Computed values

With DFT-HSE06, we obtain for N_O in monoclinic hafnium oxide in P2_1/c (O site in a shell of 3 Hf, mean radius 2.08 Å, charge states +5 and +4 with net moments of 0 μB and 1 μB respectively) (remark: it has rearranged away from the named sites; an unsure charge correction; such values missed their lab check) a Franck–Condon energy E_FC in final charge state +5, from the ground-state geometry of initial charge state +4 of 1.35 eV, a Huang–Rhys factor in charge state +5, starting from the geometry of charge state +4 of 35, an effective mode energy in charge state +5, one-dimensional +5/+4 configuration coordinate of 33 meV, a Franck–Condon energy E_FC in final charge state +4, from the ground-state geometry of initial charge state +5 of 1.46 eV, a Huang–Rhys factor in charge state +4, starting from the geometry of charge state +5 of 35 and an effective mode energy in charge state +4, one-dimensional +5/+4 configuration coordinate of 37 meV.
With DFT-r2SCAN, we obtain for V_O in low quartz (silica) (total magnetic moment 0 μB for q = 0 and 1 μB for q = -1) (remark: the same atoms are lower as another defect; one charge would lose its carrier to a band; such values missed their lab check) a Franck–Condon energy E_FC in final charge state 0, from the ground-state geometry of initial charge state -1 of 1.89 eV, a Huang–Rhys factor in charge state 0, starting from the geometry of charge state -1 of 61, an effective mode energy in charge state 0, one-dimensional 0/-1 configuration coordinate of 27 meV, an effective mode energy in charge state -1, one-dimensional 0/-1 configuration coordinate of 28 meV and a full width at half maximum of the emission band at 0 K for hole capture at charge -1 of 0.66 eV.